Task: estimate the r2SCAN result for Y4Rh2Au (space group R-3m).
Answer: electronic density of states at the Fermi level N(E_F) 0.57 per eV per atom

Q: What does r2SCAN give for Pt2CuGe (space group Fmmm)?
A: The electronic density of states at the Fermi level N(E_F) is 0.26 per eV per atom.

Q: What does r2SCAN give for Ni9Zn2Sn (space group P4/mmm)?
A: The electronic density of states at the Fermi level N(E_F) is 0.67 per eV per atom.

Task: estimate the r2SCAN result for Y3Co3Cu (space group Cmcm).
Answer: electronic density of states at the Fermi level N(E_F) 0.33 per eV per atom

Q: What does r2SCAN give for Fe3Ni4 (space group I4/mmm)?
A: The electronic density of states at the Fermi level N(E_F) is 0.75 per eV per atom.

Task: estimate the r2SCAN result for TiVMoMn (space group F-43m).
Answer: electronic density of states at the Fermi level N(E_F) 0.94 per eV per atom

Q: What does r2SCAN+rVV10 give for SrSn2P2 (space group P-3m1)?
A: The electronic density of states at the Fermi level N(E_F) is 0.016 per eV per atom.

Task: estimate the r2SCAN+rVV10 result for BaScP (space group P4/nmm).
Answer: electronic density of states at the Fermi level N(E_F) 0.63 per eV per atom